compound & space group & system & theory & result \\
\hline
monoclinic Zr6MoAg (100) & C2/m, No. 12 & film 11.6 angstroms in thickness & DFT-r2SCAN & mean distance to the closest neighbouring atom 2.885 Å; separation of the film's two opposite outermost atomic planes 9.584 Å; separation of the closest pair of atoms 2.723 Å \\
Ag2Cu3 & - & slab cut parallel to the (101) plane, ≈8 Å thick, Ag → Ir substitution at the outermost Ag sites & DFT-PBEsol & mean distance to the closest neighbouring atom 2.472 Å; thickness d from the bottommost to the topmost atom 7.243 Å; d_NN between a substituted site and the rest of the film 2.498 Å \\
hexagonal BaMgAu (10-10) & P-62m, No. 189 & film 21.0 angstroms in thickness & DFT-r2SCAN & mean distance to the closest neighbouring atom 3.036 Å; separation of the film's two opposite outermost atomic planes 20.65 Å; separation of the closest pair of atoms 2.801 Å \\
BaPt4Si4 & - & slab cut parallel to the (100) plane, approximately 13 Å thick, indexed in the ordered unit cell, with Ir on the outermost Pt sites & DFT-PBEsol & mean distance to the closest neighbouring atom 2.459 Å; thickness d from the bottommost to the topmost atom 11.10 Å; d_NN between a substituted site and the rest of the film 2.283 Å \\
Rh2Co & P-3m1 & (10-10) surface, 6.8 Å film & DFT-r2SCAN & mean distance to the closest neighbouring atom 2.505 Å; separation of the film's two opposite outermost atomic planes 5.958 Å; separation of the closest pair of atoms 2.343 Å \\
monoclinic Hf2Ti3Ge4 (010) & P21/c, No. 14 & film 6.8 angstroms in thickness & DFT-r2SCAN & mean distance to the closest neighbouring atom 2.602 Å; separation of the film's two opposite outermost atomic planes 5.628 Å; separation of the closest pair of atoms 2.558 Å \\
monoclinic Ge2SnF8 & C2/m, No. 12 & 2D slab, thickness of 2 layers & r²SCAN+rVV10 & mean distance to the closest neighbouring atom 1.929 Å; thickness d from the bottommost to the topmost atom 7.695 Å; mean interlayer distance 4.955 Å \\
hexagonal LaNi2Ga (10-10) & P63/mmc, No. 194 & film 3.6 angstroms in thickness & DFT-r2SCAN & mean distance to the closest neighbouring atom 2.410 Å; separation of the film's two opposite outermost atomic planes 3.020 Å; separation of the closest pair of atoms 2.404 Å \\
monoclinic PdSnSe4 & P2/m, No. 10 & 2D slab, thickness 1 layer & r²SCAN+D3(BJ) & mean distance to the closest neighbouring atom 2.552 Å; thickness d from the bottommost to the topmost atom 3.024 Å; length of lattice vector a 3.754 Å; lattice parameter b 6.457 Å \\
Ta2VSi2 & P4/mbm & (100) surface, 6.4 Å film & DFT-r2SCAN & mean distance to the closest neighbouring atom 2.494 Å; separation of the film's two opposite outermost atomic planes 5.206 Å; separation of the closest pair of atoms 2.448 Å \\
Cd3Hg2Se2Te3 & Cm & (010) surface, 4.5 Å film & DFT-HSE06 & mean distance to the closest neighbouring atom 2.663 Å; separation of the film's two opposite outermost atomic planes 3.096 Å; separation of the closest pair of atoms 2.590 Å \\
monoclinic Sr3In2As4 (110) & C2/m, No. 12 & film 12.1 angstroms in thickness & DFT-HSE06 & mean distance to the closest neighbouring atom 2.753 Å; separation of the film's two opposite outermost atomic planes 11.06 Å; separation of the closest pair of atoms 2.511 Å \\
hexagonal CaPtAs (11-20) & P-6m2, No. 187 & film 4.2 angstroms in thickness & DFT-r2SCAN & mean distance to the closest neighbouring atom 2.556 Å; separation of the film's two opposite outermost atomic planes 3.088 Å; separation of the closest pair of atoms 2.394 Å \\
tetragonal La4YGa5 (110) & P4/mmm, No. 123 & film 10.3 angstroms in thickness & DFT-r2SCAN & mean distance to the closest neighbouring atom 3.148 Å; separation of the film's two opposite outermost atomic planes 8.316 Å; separation of the closest pair of atoms 3.030 Å \\
orthorhombic K2TlPO4 (100) & Imm2, No. 44 & film 14.2 angstroms in thickness & DFT-HSE06 & mean distance to the closest neighbouring atom 1.919 Å; separation of the film's two opposite outermost atomic planes 13.48 Å; separation of the closest pair of atoms 1.520 Å \\
ScHfAg & - & (001) film, about 12 Å thick ({001} on the underlying tetragonal axes), with Li for the outermost Sc & DFT-PBEsol & mean distance to the closest neighbouring atom 2.861 Å; thickness d from the bottommost to the topmost atom 9.854 Å; d_NN between a substituted site and the rest of the film 2.800 Å \\
tetragonal BaMn2PAs (100) & I4mm, No. 107 & film 3.8 angstroms in thickness & DFT-PBEsol & mean distance to the closest neighbouring atom 2.443 Å; separation of the film's two opposite outermost atomic planes 4.308 Å; separation of the closest pair of atoms 2.174 Å \\
tetragonal Mg4Sc5Rh (101) & P4/mmm, No. 123 & film 9.6 angstroms in thickness & DFT-r2SCAN & mean distance to the closest neighbouring atom 2.929 Å; separation of the film's two opposite outermost atomic planes 9.488 Å; separation of the closest pair of atoms 2.552 Å \\
orthorhombic CoNiSi4 (100) & Pmmn, No. 59 & film 7.5 angstroms in thickness & DFT-r2SCAN & mean distance to the closest neighbouring atom 2.300 Å; separation of the film's two opposite outermost atomic planes 5.781 Å; separation of the closest pair of atoms 2.278 Å \\
rhombohedral La2SbSe (11-20) & R-3m, No. 166 & film 6.6 angstroms in thickness & DFT-r2SCAN & mean distance to the closest neighbouring atom 3.071 Å; separation of the film's two opposite outermost atomic planes 4.899 Å; separation of the closest pair of atoms 2.982 Å \\
cubic TaW (110) & Fd-3m, No. 227 & film 4.5 angstroms in thickness & DFT-r2SCAN & mean distance to the closest neighbouring atom 2.615 Å; separation of the film's two opposite outermost atomic planes 2.381 Å; separation of the closest pair of atoms 2.571 Å \\
monoclinic Ba2AuN2 (010) & C2/c, No. 15 & film 4.3 angstroms in thickness & DFT-r2SCAN & mean distance to the closest neighbouring atom 2.147 Å; separation of the film's two opposite outermost atomic planes 3.160 Å; separation of the closest pair of atoms 1.258 Å \\
Zr2Si & I4/mmm & (100) surface, 9.7 Å film & DFT-r2SCAN & mean distance to the closest neighbouring atom 2.773 Å; separation of the film's two opposite outermost atomic planes 8.466 Å; separation of the closest pair of atoms 2.692 Å \\
monoclinic Ag4Al7 (001) & C2/m, No. 12 & film 19.7 angstroms in thickness & DFT-r2SCAN & mean distance to the closest neighbouring atom 2.784 Å; separation of the film's two opposite outermost atomic planes 19.27 Å; separation of the closest pair of atoms 2.747 Å \\